First-principles data

Q: What does r2SCAN meta-GGA give for V3Ru2 [C2/c] (lattice parameters set to V3Co2 values)?
A: The density of states within about 0.4 eV of the Fermi energy is 0.903 states/eV per atom.

Task: estimate the DFT-LDA result for PbGeIn2F10 [C2].
Answer: orientationally averaged effective hole mass (harmonic average) 3.540 mₑ

Task: estimate the HSE06+D3(BJ) result for Hf2VS2Se4 [Cm] (-1% biaxial strain parallel to (001)).
Answer: calculated VBM–CBM gap 0.00 eV

Q: What does r2SCAN meta-GGA give for lead titanate [R3c]?
A: The calculated VBM–CBM gap is 2.54 eV.